crystal; space group; system; theory; WF [eV]
UCuPO; P4/nmm; (1 0 0) surface, 7.4 Å thick film; r2SCAN; 3.7